Calculations on interstitial Li in amorphous Mo2C (largest-void insertion with ionic relaxation, mean of the per-site values) with r2SCAN (remark: a learned potential made the glass) yield a Bader charge of Li at its equilibrium site of 0.80 e, a Bader volume of Li at its equilibrium site of 2.4 Å³, a magnetic moment of Li at rest of 0 Bohr magnetons and a shortest interatomic distance from Li after relaxation of 1.96 Å.
With r2SCAN, we obtain for vacancy-assisted Li migration in Mo2C (No. 60) (substituting for Mo, with an Mo vacancy partner, cell setting a < c < b) a Q_Bader(Li), lowest-energy state of 0.86 e, a Li magnetic moment in the lowest-energy configuration of 0 Bohr magnetons, a ground-state relaxation volume of -6.2 Å³ and a d_min(Li-C) in the lowest-energy configuration of 2.08 Å.
Calculations on amorphous Ir45Ta55 with one Ta atom replaced by Li (arithmetic mean over sites) with r2SCAN (remark: a learned potential made the glass) yield a Bader charge of Li of 0.82 e, a QTAIM atomic volume of Li of 2.8 Å³, an atomic magnetic moment of Li of 0 Bohr magnetons and a nearest-neighbour distance from Li of 2.51 Å.
Calculations on the Li–Li complex (Li(Ga)–Li(Ga)) in monoclinic Ga2O3 (charge 0, on the Ga site with 4 O at 1.84 to 1.87 Å, atom: Li with 4 O at 1.85 to 2.05 Å, part of the defect) with r2SCAN yield a Li Bader charge q (ground state) of 0.86 e.